{"formula": "indium gallium aluminum nitride InGaAlN3", "sg": "Cm", "xc": "DFT-r2SCAN", "mean electron mass [m_e]": 0.18}
{"formula": "La2Ga2O2Se3S", "sg": "Pmc21", "xc": "DFT-HSE06", "mean electron mass [m_e]": 0.53}
{"formula": "rubidium aluminum selenide RbAlSe2", "sg": "I4/mcm", "xc": "DFT-r2SCAN", "mean electron mass [m_e]": 0.24}
{"formula": "magnesium silicon arsenide", "sg": "Cm", "xc": "DFT-HSE06", "mean electron mass [m_e]": 0.28}
{"formula": "BaZnOSe", "sg": "P63mc", "xc": "SCAN+rVV10", "mean electron mass [m_e]": 0.22}
{"formula": "CaLaSbTe", "sg": "R3m", "xc": "DFT-r2SCAN", "mean electron mass [m_e]": 0.31}
{"formula": "Bi4Sb2Se3", "sg": "P-3m1", "xc": "TASK", "mean electron mass [m_e]": 0.12}
{"formula": "Ba3Sc2Cu2O5Se2", "sg": "I4/mmm", "xc": "DFT-PBEsol", "mean electron mass [m_e]": 0.42}